crystal, symmetry, method, result
V3Se2Te4, No. 156, SCAN, net magnetization 0.34 μB/atom
In2Al5P3As4, R3m, HSE06, computed minimum direct energy gap 1.824 eV